## lanthanum nickel gold antimonide (La2Ni4AuSb3) in P-4m2, substitutional Ag on the Au site (Ag_Au), on 1 of 4 sublattice sites
SOGGA results
density of states within about 0.4 eV of the Fermi energy: 0.577 states/eV per atom

## intermetallic MgCo3Al2 in P4/mmm
PBEsol results
unit-cell parameter a: 2.856 angstrom
lattice parameter c: 8.738 angstrom
mass density: 5.941 g/cm³
average nearest-neighbor distance ⟨d_NN⟩: 2.452 angstrom
shortest interatomic contact: 2.412 angstrom